- Na1 Sb1 Se1 Te1, freestanding sheet: PBEsol calculated band gap 0.46 eV
- Li2 Ti1 [P6<sub>3</sub>/mmc]: PBE formation energy 0.38 eV/atom
- Hg1 Y1 [Pm-3m]: PBE (remark: without LO-TO splitting) highest zone-center phonon frequency 94 cm-1
- Ag1 Au1 In1 [R3m]: PBEsol formation energy -0.01 eV/atom
- Ni1 Si2 Zr1 [Pmn2<sub>1</sub>], (100) plane strained biaxially by +1.5%: PBEsol density of states within about 0.2 eV of the Fermi level 0.295 states/eV per atom, energy relative to the unstrained cell 4.558 meV/atom, mean in-plane stress, positive in tension 3.480 GPa
- Cd1 O2 Sn1 [P4mm]: mBJ hole mass (harmonic mean over directions) 0.826 m_e
- ordered Sc<sub>0.75</sub>In<sub>0.25</sub>N [R-3m], (0001) plane strained biaxially by -2%: PET-OMAD-S+D3(BJ) (machine-learned potential) volume 10.9 Å³/atom
- S5 Sb1 Ta1 [I4mm]: SevenNet-l3i5 (machine-learned potential) lowest optical phonon at the zone centre (negative if imaginary) -75.70 cm⁻¹
- Cu2 Ga1 O4 Sc1 [P-3m1]: AM05 elastic constant C33 432.7 GPa, elastic constant C44 23.49 GPa, Poisson's ratio (Hill average) 0.349, longitudinal speed of sound in a polycrystal 6.356 km/s, transverse speed of sound in a polycrystal 3.061 km/s, elastic Debye temperature 449.6 K
- Cr1 Cs1 Li1 O4 [F-43m], (111) plane strained biaxially by +3%: PBE volume 20.7 Å³/atom
- Cd1 Ga1 In1 O4 [R3m], at the lattice parameters of InGaZnO<sub>4</sub>: LDA calculated smallest direct gap 1.134 eV
- ordered Ge<sub>0.75</sub>Si<sub>0.25</sub> [P3m1], (0001) plane strained biaxially by -0.75%: PBE0 calculated smallest direct gap 1.637 eV
- HfMoSe3Te [P3m1]: LDA density of states within about 0.2 eV of the Fermi level 0.412 states/eV per atom
- B2 Li1 Na1 O4 [I-4], I-4-type order, 100% pairs of dissimilar atoms: MACE-MPA-0 (machine-learned potential) volume 8.2 Å³/atom
- GaInN2 [P3m1]: LDA volume 13.2 Å³/atom
- Ge3As4 [P-43m]: LDA bulk modulus 59 GPa